| crystal | symmetry | system | theory | remark | result |
|---|---|---|---|---|---|
| Pd2CdAl3 | Fmm2 | using the Pd2InAl3 cell parameters | PBE | - | electronic density of states near the Fermi level (within about 0.2 eV) 0.407 states/eV per atom |
| In2Ga2P3Sb | P3m1 | - | rev-vdW-DF2 | doubtful | electronic density of states near the Fermi level (within about 0.2 eV) 0.107 states/eV per atom |
| FeNiB2 | Amm2 | - | PBE | - | electronic density of states near the Fermi level (within about 0.2 eV) 0.334 states/eV per atom; avg. Fermi velocity v_F 3.862 10⁵ m/s; spin polarisation near the Fermi level 13.21 %; largest atomic spin magnetic moment 1.379 μB |
| Sr2PbNbO6 | I4/m | - | LAK | - | electronic density of states near the Fermi level (within about 0.2 eV) 0.191 states/eV per atom |
| NiAs-type MoN | - | - | LDA | - | electronic density of states near the Fermi level (within about 0.2 eV) 0.761 states/eV per atom |
| LiAg2H6 | P321 | (10-10)-plane biaxial strain: +3% | PBEsol | - | electronic density of states near the Fermi level (within about 0.2 eV) 0.114 states/eV per atom; elastic strain energy 3.729 meV/atom; mean in-plane stress σ_∥ (positive = tensile) 2.485 GPa |
| PbSi3C2Ge2 | Pm | - | PBE | - | electronic density of states near the Fermi level (within about 0.2 eV) 0.296 states/eV per atom |
| ordered Zr0.5Hf0.5N | Pmmn | - | rSCAN | - | electronic density of states near the Fermi level (within about 0.2 eV) 0.304 states/eV per atom |
| TiVO4 | I-4m2 | - | PBE | - | electronic density of states near the Fermi level (within about 0.2 eV) 0.548 states/eV per atom; spin polarisation near the Fermi level 95.14 %; largest atomic spin magnetic moment 0.784 μB |
| VSn2S6 | P-3m1 | -1% biaxial strain in the (0001) plane | LDA | - | electronic density of states near the Fermi level (within about 0.2 eV) 0.258 states/eV per atom; spin polarisation near the Fermi level 86.74 %; largest atomic spin magnetic moment 1.340 μB |
| CoNiSi4 | P4/mmm | - | revPBE | - | electronic density of states near the Fermi level (within about 0.2 eV) 0.202 states/eV per atom |
| Ni3Sn2Bi2 | C2/m | - | PBEsol | - | electronic density of states near the Fermi level (within about 0.2 eV) 0.460 states/eV per atom |